Calculated properties

(112̄0) PdGaO₂ surface in R3̄m, 7.3 Å film by HSE06 (remark: doubtful: it includes the strain energy of another functional's geometry) => specific surface energy 1.22 J/m2
wolframite-type indium tantalate, Pt-on-Ta substitution (PtTa), 1 in 4 by TM => total spin moment m_s of the cell 1 Bohr magnetons, highest spin magnetic moment among all atomic sites 0.363 Bohr magnetons